First-principles data

compound & system & theory & remark & maximum pinhole diameter after loss of the most weakly bound molecule [Å] & van der Waals surface coverage & diameter of the largest opening between the molecules [Å] & average elevation of the molecules' outermost atoms above the surface [Å] \\
\hline
clean TiN(100) & full inhibitor layer of bis(dimethylamino)dimethylsilane (bound by SiMe2(NMe2)2 → SiC4H12N* + C2H6N*), inhibitor coverage 1.1 nm⁻² (molecules), 1.78 nm² cell & r²SCAN+rVV10 & - & 9.0 & 0.72 & 2.9 & 4.0 \\
bare (0001) face of ruthenium & full inhibitor layer of acetone (bound by acetone → C3H5O* + ½ H2), inhibitor coverage 4.4 nm⁻² (molecules), 1.57 nm² cell & r²SCAN+rVV10 & - & 2.0 & 0.93 & 1.4 & 4.4 \\
bare (111) face of copper & full inhibitor layer of pinacolborane (bound by HBpin → BC6H12O2* + ½ H2), inhibitor coverage 2.7 nm⁻² (molecules), 1.48 nm² cell & r²SCAN+rVV10 & - & 4.0 & 0.96 & 1.1 & 6.0 \\
methyl-terminated amorphous SiO2 with residual OH (2.8 Si-CH3 and 1.4 OH per nm²), a model of SiOCH & full inhibitor layer of butyltrihydroxysilane (bound by Si(nBu)(OH)3 → SiC4H11O3* + H*, opening a bond of the surface), inhibitor coverage 2.8 nm⁻² (molecules), 1.45 nm² cell & r²SCAN+rVV10 & one patch of a glass that a learned potential made; the slab may have a lower form & 3.7 & 0.91 & 1.7 & 4.9 \\
bare (110) face of tungsten & full inhibitor layer of thiophene (bound by thiophene → C4H4S*), inhibitor coverage 2.7 nm⁻² (molecules), 1.48 nm² cell & r²SCAN+rVV10 & - & 3.8 & 0.85 & 2.5 & 3.0 \\
bare (110) face of molybdenum & full inhibitor layer of 1,3-dimethylimidazol-2-ylidene (bound by IMe → C5H7N2* + ½ H2), inhibitor coverage 2.6 nm⁻² (molecules), 1.54 nm² cell & r²SCAN+rVV10 & - & 3.8 & 0.88 & 1.5 & 4.5 \\